Compound & Functional & Remark & Harmonic ΔG$_{ads}$ at 200 °C, 10 Pa [eV] & Harmonic ΔG$_{ads}$ at 300 °C, 10 Pa [eV] & Harmonic ΔG$_{ads}$ at 400 °C, 10 Pa [eV] \\
\hline
SiCl$_3$OCH(CH$_3$)$_2$(ads) on the mixed Si–Ti termination of C54-TiSi$_2$(131) (unit cell edges a < b < c) & optB88-vdW//rev-vdW-DF2 & the same calculation in rev-vdW-DF2 missed its lab check on binding energies & 0.05 & 0.33 & 0.61 \\
cyclo-CH$_2$CH$_2$CH$_2$CHCH adsorption structure on Mo(111) & r2SCAN+rVV10//rev-vdW-DF2 & the same calculation in rev-vdW-DF2 missed its lab check on binding energies & -0.66 & -0.38 & -0.10 \\
CH$_3$ adsorbed on the Ru(10-11) surface & RPBE//rev-vdW-DF2 & the same calculation in rev-vdW-DF2 missed its lab check on binding energies & -0.75 & -0.50 & -0.26 \\
SiCl$_2$(ads) on the mixed Sc–Si termination of ScSi(010) (unit cell edges c < a < b) & r2SCAN+rVV10//rev-vdW-DF2 & the same calculation in rev-vdW-DF2 missed its lab check on binding energies & -2.16 & -1.91 & -1.66 \\